DFT results

| compound | symmetry | system | theory | remark | result |
|---|---|---|---|---|---|
| Co | P63/mmc | in biaxial tension in (10-10), equal strains in the plane, free along its normal | PBEsol | - | in-plane Cauchy stress (σ1 + σ2)/2 under 0.8% biaxial strain 3.38 GPa; in-plane Cauchy stress (σ1 + σ2)/2 under 2% biaxial strain 8.05 GPa; in-plane Cauchy stress (σ1 + σ2)/2 under 4% biaxial strain 14.5 GPa; in-plane Cauchy stress (σ1 + σ2)/2 under 6% biaxial strain 19.7 GPa |
| Al3Sc | Pm-3m | L1₂, equal biaxial tensile strain within (100), zero stress normal to the plane | PBEsol | past the first instability in r2SCAN | in-plane Cauchy stress (σ1 + σ2)/2 under 9% biaxial strain 11.3 GPa; in-plane Cauchy stress (σ1 + σ2)/2 under 9.6% biaxial strain 11.4 GPa; in-plane Cauchy stress (σ1 + σ2)/2 under 10% biaxial strain 11.4 GPa; in-plane Cauchy stress (σ1 + σ2)/2 under 10.2% biaxial strain 11.3 GPa; in-plane Cauchy stress (σ1 + σ2)/2 under 10.5% biaxial strain 10.8 GPa; in-plane Cauchy stress (σ1 + σ2)/2 under 11% biaxial strain 9.12 GPa |